Calculated properties

According to r²SCAN+SOC, orthorhombic CaAu₅Si₂ (calcium gold silicide) in Immm, No. 71 (-1% uniaxial deformation along [010]) has a density of states N(E) averaged over approximately EF ± 0.2 eV of 0.300 states/eV per atom.
According to PBEsol+DMFT, D03-ordered triiron aluminide (+1.5% uniaxial deformation along [110]) has a max. long-lived d moment (PM state) of 2.202 μB and a largest instantaneous d-shell magnetic moment of 2.531 μB.
At the PBEsol level, Ag7Al in Fm-3m (remark: without LO-TO splitting) shows a highest phonon wavenumber at q = 0 (without LO–TO splitting) of 199 cm-1.
According to HSE06, triclinic Sc₂Al₃InN₆ (scandium aluminum indium nitride) in P1, No. 1 has a strong-absorption onset (α = 10 μm⁻¹) of 4.613 eV, an optical reflectance for 589 nm light of 17.16 %, a refractive index at 589 nm of 2.414, an imaginary refractive index (589 nm) of 0.000, a refractive index at 193 nm of 2.883 and an imaginary refractive index (193 nm) of 1.803.
At the r²SCAN level, tetragonal InAl₄N₂As₃ in I-4m2, No. 119 shows a volume of 17.7 Å³/atom.
At the PET-OMat-S (machine-learned potential) level, monoclinic Ge₃Si₇ in Cm, No. 8 shows a volume of 21.3 Å³/atom.
At the LDA level, monoclinic NaTiHfTe₄ (sodium titanium hafnium telluride) in Cm, No. 8 (lattice parameters set to NaCrHfTe₄ values) shows a density of states N(E) averaged over approximately EF ± 0.2 eV of 0.663 states/eV per atom, a spin polarisation of the electronic states near the Fermi level of 39.55 % and a maximum spin magnetic moment on a single atom of 0.572 μB.
At the HSE12 level, orthorhombic Rh-Al compound Rh₅Al₃ in Cmmm, No. 65 (-1% equibiaxial strain in (010)) shows a density of states N(E) averaged over approximately EF ± 0.2 eV of 0.286 states/eV per atom, a strain energy of 3.666 meV atom⁻¹ and an average in-plane stress (tensile positive) of -4.547 GPa.